DFT results

At the r²SCAN level, D022 vanadium trialuminide (remark: doubtful) shows a density of states within about 0.2 eV of the Fermi level of 0.157 states/eV per atom.

At the GGA-PBEsol level, B2 PdMg shows a density of states within about 0.2 eV of the Fermi level of 0.430 states/eV per atom, a Drude plasma energy (mean over directions) of 7.561 eV and a resistivity times mean free path, ρλ (mean over directions) of 8.095 10⁻¹⁶ Ω m².

At the GGA-PBEsol level, AgInSn (space group R3m) shows a density of states within about 0.2 eV of the Fermi level of 0.422 states/eV per atom, a mean Fermi velocity of 10.58 10⁵ m/s, an elastic constant C11 of 60.71 GPa, an elastic constant C12 of 52.86 GPa, an elastic constant C13 of 61.78 GPa and an elastic constant C33 of 78.52 GPa.

According to GGA-PBEsol, NbRuNiAl (space group P4mm) has a density of states within about 0.2 eV of the Fermi level of 0.858 states/eV per atom, a mean Fermi velocity of 3.443 10⁵ m/s, a shear modulus (Hill average) of 65.61 GPa, a Young's modulus (Hill average) of 177.7 GPa, an elastic constant C11 of 263.4 GPa and an elastic constant C12 of 153.7 GPa.